Simulation summary

Compound & Case & Theory & Remark & Quadrupole coupling C_Q of ¹⁷O [MHz] \\
\hline
InGaZnO4 (amorphous, low density, 4.75 g/cm³) & O atom (bonded to 2 In and 1 Ga at 1.82 to 2.11 Å) (the higher in coupling of 2 such), pristine structure from quench run 5 & HSE06 on r2SCAN geometries & such values missed their lab check; a learned potential made the glass & 5.52 \\